DFT results

| Compound | Symmetry | Case | Theory | Result |
|---|---|---|---|---|
| PtHg | P4/mmm | - | PBE | heat of formation 0.01 eV per atom |
| α-Sn | Fd-3m | +0.8% uniaxial strain along [001] | GFN1-xTB (tight binding) | E_strained − E_unstrained 0.246 meV atom⁻¹; uniaxial stress (tension positive) 0.272 GPa |